First-principles data

compound	symmetry	system	theory	remark	result	experiment
PbZn3Te4	R3m	-	GGA-PBEsol	-	hole mass (harmonic mean over directions) 0.411 m_e	-
C5H12Cl2N2Pd	P2_12_12_1	pressure: 4.5 GPa	HSE	doubtful	hole mass (harmonic mean over directions) 4.550 m_e	-
neon (Ne)	Im-3m	ε_biax = +3% in the (001) plane, all other strains zero	r2SCAN+D3(BJ)	doubtful: two programs disagree under rVV10	hole mass (harmonic mean over directions) 6.176 m_e; energy relative to the unstrained cell 0.666 meV/atom	-
ordered Sr0.8Ca0.2S	I4/mmm	-	TASK	-	hole mass (harmonic mean over directions) 0.650 m_e	-
ordered W0.75Mo0.25O3	I4mm	pressure: 6 GPa	HSE	doubtful	hole mass (harmonic mean over directions) 1.506 m_e	-
C4H6N4O3S2	P-1	-	HISS	doubtful	hole mass (harmonic mean over directions) 7.935 m_e	-
2H-molybdenum(IV) telluride	P6_3/mmc	-	rVV10	-	hole mass (harmonic mean over directions) 1.427 m_e	-
Al6Te2Se3S	P3m1	(0001) plane strained biaxially by +1%	r2SCAN+D3(BJ)	-	hole mass (harmonic mean over directions) 0.495 m_e; energy relative to the unstrained cell 1.803 meV/atom; mean in-plane stress, positive in tension 1.106 GPa	-
C2HgN2	I-42d	-	r2SCAN+D3(BJ)	-	hole mass (harmonic mean over directions) 2.283 m_e	-
CsBe2I5	C2	-	GGA-PBEsol	doubtful	hole mass (harmonic mean over directions) 0.805 m_e	-
Ba3Sc2Bi4	C2/m	(100) plane strained biaxially by +1.5%	r²SCAN	-	hole mass (harmonic mean over directions) 0.513 m_e; energy relative to the unstrained cell 2.054 meV/atom; mean in-plane stress, positive in tension 0.614 GPa	-
C28H30O2S2	P-1	at 4 GPa	LDA	-	hole mass (harmonic mean over directions) 1.575 m_e	-
C3H6O	P2_1/c	pressure: 1.5 GPa	rVV10	doubtful	hole mass (harmonic mean over directions) 5.279 m_e	-
W3Se2Te4	P3m1	+1.6% uniaxial strain along [1-100]	LDA	doubtful: the gap is so narrow that the bands may be inverted	hole mass (harmonic mean over directions) 0.641 m_e	-
BSeS	P-1	-	r²SCAN	-	hole mass (harmonic mean over directions) 0.819 m_e	-
LiYTi2O6	R3	+1% uniaxial strain along [11-20], other dimensions held	HSE	doubtful	hole mass (harmonic mean over directions) 6.484 m_e	-
Sr2NbN3	C2/c	-	GGA-PBEsol	-	hole mass (harmonic mean over directions) 1.684 m_e	-
SnB2O3F2	P31m	-	TASK	doubtful	hole mass (harmonic mean over directions) 1.638 m_e	-
C6H4S4	P-1	pressure: 0.5 GPa	rVV10	-	hole mass (harmonic mean over directions) 2.334 m_e	-
selenium monosulfide (SeS)	P1	(001) plane strained biaxially by +2%	r2SCAN+D3(BJ)	doubtful: it relaxed to a cell whose proportions differ from the given one's by over 8%	hole mass (harmonic mean over directions) 0.621 m_e; energy relative to the unstrained cell 0.851 meV/atom; mean in-plane stress, positive in tension 0.342 GPa	-
ordered Mg0.6Hg0.4Se0.4Te0.6	Imm2	-	vdW-DF-C09	-	hole mass (harmonic mean over directions) 0.343 m_e	-
ordered Hf0.8Zr0.2S1.2Se0.8	P3m1	pressure: 2 GPa	r²SCAN	-	hole mass (harmonic mean over directions) 0.333 m_e	-
Li2HgGeS2Se2	Fmm2	-	SCAN+rVV10	doubtful	hole mass (harmonic mean over directions) 1.085 m_e	-
InYAl2N4	P3m1	-	mBJ	-	hole mass (harmonic mean over directions) 0.676 m_e	-
NaHg2GaS4	I-42m	(001) plane strained biaxially by +1.5%	r²SCAN	-	hole mass (harmonic mean over directions) 0.395 m_e; energy relative to the unstrained cell 1.256 meV/atom; mean in-plane stress, positive in tension 0.513 GPa	-
CaSnN2	P4/nmm	-	GGA-PBEsol	doubtful	hole mass (harmonic mean over directions) 0.648 m_e	-
ordered MgTiIrIn0.5Al0.5	P-4m2	ε_biax = +1% in the (001) plane, all other strains zero	WC	-	hole mass (harmonic mean over directions) 0.692 m_e	-
C16H2Br2F10N4	P-1	pressure: 2 GPa	r2SCAN+D3(BJ)	-	hole mass (harmonic mean over directions) 2.156 m_e	-
ordered Cd0.25Zn0.5Hg0.25Se0.75Te0.25	Cc	-	r²SCAN	-	hole mass (harmonic mean over directions) 0.197 m_e; energy relative to the Cm order with 67% unlike pairs 8.716 meV/atom	-
cadmium(II) selenide (CdSe)	R-3m	-	rev-vdW-DF2	-	hole mass (harmonic mean over directions) 0.405 m_e	CdSe (P63mc): hole mass 0.6 m_e
BaGa2Al2O7	R32	-	LAK	doubtful	hole mass (harmonic mean over directions) 5.823 m_e	-
Al7P4Sb3	R3	(11-20) plane strained biaxially by -3%	GGA-PBEsol	-	hole mass (harmonic mean over directions) 0.347 m_e; energy relative to the unstrained cell 18.98 meV/atom; mean in-plane stress, positive in tension -4.280 GPa	-